DFT results

Q: What does HSE06@PBE give for N4 Si3 (Fd3̄m) (on the lattice of Ge3N4)?
A: The calculated band gap is 3.81 eV.
Experiment gives unstrained N4 Si3 (amorphous) a band gap of 5.0 eV (stoichiometric).

Q: What does SevenNet-0 (machine-learned potential) give for hexagonal FeTe (P63/mmc) (started as Pnma)?
A: The formation energy is -0.02 eV/atom.

Q: What does MACE-MPA-0 (machine-learned potential) give for CoAu2Ag (Pmm2) (+0.5% biaxial strain in the (001) plane)?
A: The volume is 16.6 Å³/atom.

Task: estimate the DFT (PBEsol) result for O6 V2 Zn1 (C2) (+1.5% uniaxial strain along [001]).
Answer: longest distance from V to its first shell of neighbours 1.661 Å

Q: What does r²SCAN+SOC give for C1 N1 Th1 (C2/m) (+1% biaxial strain in the (100) plane)?
A: The calculated smallest direct gap is 2.392 eV.

Task: estimate the DFT (PBEsol) result for ordered In₀.₇₅Al₀.₂₅Sb (R3m) (+3% biaxial strain in the (0001) plane).
Answer: volume 34.7 Å³/atom

Q: What does DFT (PBE) give for rhombohedral BaTiO3 (R3m) (+1% biaxial strain in the (0001) plane)?
A: The strain normal to the (0001) plane is -0.231 %.

Task: estimate the r2SCAN meta-GGA result for Cd3 Mg1 O6 Zn2 (P31m).
Answer: lattice constant a 5.859 Å, lattice constant c 5.626 Å, density 5.841 g/cm³, mean distance to the nearest neighbour 2.018 Å, shortest distance from O to its first shell of neighbours 1.939 Å and longest distance from O to its first shell of neighbours 2.199 Å

Task: estimate the PBE+D3(BJ) result for Pt1 S1 Se1 (P3̄m1).
Answer: elastic constant C44 48.82 GPa and Poisson's ratio (Hill average) 0.213

Q: What does MACE-MPA-0 (machine-learned potential) give for HfZrTi2O8 (Pm) (-1.5% uniaxial strain along [010])?
A: The energy relative to the unstrained cell is 1.040 meV/atom and the uniaxial stress, positive in tension is -2.036 GPa.

Task: estimate the r2SCAN meta-GGA result for Al2 O3 (R3m) (-3% biaxial strain in the (0001) plane).
Answer: lowest optical phonon at the zone centre (negative if imaginary) 203.6 cm⁻¹

Q: What does r2SCAN meta-GGA give for monoclinic BaBiO₃ (C2/m) (+2.25% shear strain between [100] and [010])?
A: The energy relative to the unstrained cell is 0.928 meV/atom and the shear stress is 0.820 GPa.